First-principles data

Co substituted on the Al site at the Al₃Sc (L1₂) Σ11 (113)[11̄0] symmetric tilt boundary (boundary loaded with 0.9 solute atoms per nm²) was studied in PBEsol (remark: the solute's site lies off the boundary plane; the functionals differ on the solute's moment), where its magnetic moment of the Co solute equals 0.37 μB. An In atom (bonded to 5 O; 3.74 Å from the defect) at an O vacancy (charge 0; the missing O was bonded to 1 In, 1 Ga and 2 Zn; nearest metals Ga at 1.5 Å, Zn at 1.7 Å, Zn at 2.1 Å, In at 2.4 Å and Zn at 3.4 Å) in amorphous In-Ga-Zn oxide (In:Ga:Zn = 4:2:3) was studied in LAK on r2SCAN geometries (remark: such values missed their lab check, which had only other elements; a learned potential made the glass), where its quadrupole coupling C_Q of ¹¹⁵In equals 166 MHz. An O atom (bonded to C, and to Zr of the surface) of intact adsorbed benzaldehyde on ZrO₂(1̄11) (monoclinic, hydroxylated, bridging OH at 4.5 nm⁻²) (areal coverage of 0.75 per square nanometer) was studied in PBEsol ΔSCF on r2SCAN+rVV10 geometries (remark: not checked against measurements; a bond of the surface opens), where its core-level O 1s binding-energy shift (relative to O bonded to C in gaseous benzaldehyde) equals -1.94 eV. C2H5 adsorbed on Ru(0001) precovered with 1.3 dmpd per nm² (1.59 nm² cell, dmpd: 2,4-dimethylpentadienyl) was studied in rev-vdW-DF2, where its net Bader charge on the adsorbate equals -0.32 e, its work function change on adsorption equals -0.18 eV and its highest harmonic wavenumber of the adsorbate equals 3011 cm-1. a single S atom interacting with a perfect free-standing graphene monolayer was studied in r2SCAN+rVV10 (remark: bonds of the sheet break open; the atom probably desorbs more easily than it passes), where its zero-point correction to the barrier to pass through the sheet from where it lands equals 0.03 eV. The reaction Zr-O-H* + SiMe3(NMe2) → Zr-O-SiMe3* + HNMe2 (next cycle's ligand exchange; following O-H* + ZrCl4 → O-ZrCl3* + HCl and then O-ZrCl3* + H2O → O-ZrCl2(OH)* + HCl and then O-ZrCl2(OH)* + H2O → O-ZrCl(OH)2* + HCl and then O-ZrCl(OH)2* + H2O → O-Zr(OH)3* + HCl; the grafted Zr is bonded to one O and one OH of the surface) on α-cristobalite SiO₂(101) at a hydroxyl coverage of 4.9 nm⁻² (one OH per silanol Si) (simulation box cross-sectional area: 1.63 nm2) was studied in r2SCAN+rVV10, where its change in the cell's outward dipole (after the step, with any gaseous product gone, from the surface before the step) equals -0.07 e Å. Within r2SCAN, an O atom (bonded to 1 Ga and 3 Zn; 2.63 Å from the defect) at an O vacancy holding one H (charge +1; as H on metal; the missing O was bonded to 1 Ga and 3 Zn; nearest metals Zn at 1.9 Å, Zn at 1.9 Å, Ga at 2.0 Å, Zn at 2.4 Å and Zn at 3.7 Å) in non-crystalline Ga-Zn oxide of metal composition Ga:Zn = 1:1 (remark: not checked against measurements; a learned potential made the glass; without the cell's charged background, about 0.2 eV higher per unit of positive charge; with the core hole its sign may differ) is found to have an initial-state O 1s binding-energy shift (relative to its element's mean in the defect-free film) of 0.66 eV and an initial-state O 1s binding-energy shift (relative to the same atom without the defect) of 0.57 eV. Within rev-vdW-DF2//r2SCAN+rVV10, SiHMe3 adsorbed on GaN(0001), with OH on three in four of the top Ga atoms and H2O on the rest (coverage 0.95 per nm², intact) (remark: not checked against measurements; the slab has an unscreened polarization field; the surface is metastable, as it has a lower form) is found to have an adsorption energy (negative if bound) of -0.30 eV. The (Fᵢ–Nb_Hf) defect complex in m-hafnium(IV) oxide (charge -2, spin 1, about C1 symmetry, nucleus: Nb with 7 O at 2.07 to 2.33 Å, part of the defect and with the most spin) was studied in DD-PBE0 on HSE06 geometries (remark: not checked against measurements), where its quadrupole coupling eQVzz/h of ⁹³Nb equals -60.1 MHz. Within G0W0@ωB97X-D3(BJ)//ωB97X-D3(BJ), gaseous HfPh(OMe)3 (name: trimethoxo(phenyl)hafnium) (remark: not checked against measurements) is found to have a binding energy of occupied level 19 (counted from the highest, with levels of like energy grouped) of 25.7 eV and a binding energy of occupied level 20 (counted from the highest, with levels of like energy grouped) of 30.1 eV. Within HSE06-D3(BJ)//r2SCAN+rVV10, the reaction Pd* + 2 Cl* + Hhfac(g) → Pd vacancy + PdCl(hfac)(g) + HCl(g) at a top Pd atom (originally bonded to 4 Cl) on (110) face of alpha-PdCl₂ (periodic surface cell, 1.55 nm² in area) (remark: r2SCAN+rVV10 missed its lab check on which materials etch) is found to have an overall reaction energy per atom removed of 5.23 eV. The (Sc_Si–F_C) defect complex in 4H-carborundum (4H, q = -1, C1 defect symmetry) was studied in PBEsol at r2SCAN's lattice, where its bond length F-Si (at the defect) equals 1.640 Å. The band of the C-C stretch of CH2 bonded to C and Ru (mixed with the umbrella of CH3 bonded to C; scissor of CH2 bonded to C and Ru; the higher in wavenumber of 2 such; one mode per cell) at the reacting site after the step Ru(dmbd)(CO)3 → Ru(dmbd)(CO)2* + CO (dmbd = 2,3-dimethylbutadiene) on surface-hydroxylated α-Al₂O₃(0001) with bridge-bonded OH at an areal density of 15.3 nm⁻² (computational cell 1.4 nm² in area) was studied in rev-vdW-DF2 (remark: not checked against measurements; the product may have lower forms), where its infrared intensity (per cell, field normal to the surface) equals 0.0 km/mol. A Mo atom (bonded to 4 Ta of the surface) of reacted MoCl5 (split into Mo (on Ta) and 5 × Cl (on Ta)) on bare Ta(110) surface (areal coverage of 0.81 per square nanometer) was studied in RPBE ΔSCF on r2SCAN+rVV10 geometries (remark: not checked against measurements; other products may be lower; less sure for a transition metal in a compound), where its core-level Mo 3d5/2 binding-energy shift (relative to Mo bonded to 6 C in gaseous hexacarbonylmolybdenum, after adding the adsorbate-free surface's work function) equals -3.34 eV. Within r2SCAN+rVV10, an antiparallel bilayer of H-WTe2 in AbA CbC stacking (bottom-up stacking notation, uppercase anions) (remark: not checked against measurements) is found to have a valence band maximum relative to the vacuum above (at K) of -4.881 eV, a share of the valence band maximum on layer 1 from the bottom of 50 %, a share of the valence band maximum on layer 2 from the bottom of 50 %, a conduction band minimum relative to the vacuum above (at K) of -3.713 eV, a share of the conduction band minimum on layer 1 from the bottom of 50 % and a share of the conduction band minimum on layer 2 from the bottom of 50 %. Within rev-vdW-DF2, Ti(N(CH3)2)3Cp adsorbed on Si-terminated C54-TiSi2(111) precovered with 8.8 Si per nm² (slab area 1.82 × 10⁻¹⁴ cm² per cell) (remark: the search may have missed a lower arrangement of the layer) is found to have a shortest bond from adsorbate N to surface Si of 1.94 Å, a longest Ti-N bond length within the adsorbate of 2.26 Å, a longest C-N bond length within the adsorbate of 1.50 Å, a longest Ti-C bond length within the adsorbate of 2.41 Å and a longest C-C bond length within the adsorbate of 1.42 Å.